First-principles data

CCSD(T)//ωB97X-D3(BJ) run on gaseous SiH2FI, name: fluoroiodosilane (remark: not checked against measurements) finished: EA_adiab = 0.39 eV, negative-ion vertical detachment energy = 2.29 eV
r2SCAN-D4//ωB97X-D3(BJ) run on gaseous [AlMe2Cl]2, name: chlorodimethylaluminium dimer (remark: not checked against measurements) finished: electron affinity (adiabatic, anion rearranged) = 0.72 eV, anion vertical detachment energy (after anion rearrangement) = 3.23 eV
B2GP-PLYP-D3(BJ)//ωB97X-D3(BJ) run on gaseous IrCl, name: iridium monochloride (remark: not checked against measurements; includes a large, rough spin-orbit shift; a ground state's spin is unsure) finished: EA_adiab = 1.87 eV, negative-ion vertical detachment energy = 2.09 eV
B2GP-PLYP-D3(BJ)//ωB97X-D3(BJ) run on gaseous ZnMe(OH), name: hydroxo(methyl)zinc (remark: not checked against measurements; more diffuse functions might bind the anion more; the ion is at best metastable) finished: EA_adiab = -0.22 eV, negative-ion vertical detachment energy = 0.08 eV
ωB97M-V//ωB97X-D3(BJ) run on gaseous Ru, name: ruthenium atom (remark: not checked against measurements; an atom's spin-orbit lowering may be too small) finished: EA_adiab = 0.95 eV
PBE0-D3(BJ)//ωB97X-D3(BJ) run on gaseous nPrSH, name: 1-propanethiol (remark: not checked against measurements; the ion is at best metastable) finished: adiabatic EA (anion relaxes to weakly associated fragments) = -0.64 eV, VDE of the anion (dissociated into weakly bound fragments) = 2.33 eV
r2SCAN-D4//ωB97X-D3(BJ) run on gaseous BH3(OMe2), name: (dimethyl ether)trihydridoboron (remark: not checked against measurements; the ion is at best metastable; a dipole-bound anion wouldn't show in this basis) finished: adiabatic EA (anion relaxes to weakly associated fragments) = -0.29 eV
ωB97M-V//ωB97X-D3(BJ) run on gaseous Mg(iPr), name: isopropylmagnesium (remark: not checked against measurements) finished: EA_adiab = 0.90 eV